Task: estimate the r2SCAN+rVV10 result for Sb₀.₂₉Ge₀.₂₆Te₀.₂₄Se₀.₂₁ glass (remark: a learned potential made the glass).
Answer: mass per unit volume 5.481 g/cm^3, elastic modulus 26.707 GPa, average atomic coordination 2.883, avg. bond length 2.686 Å and formation energy per atom (E_form) -0.012 eV/atom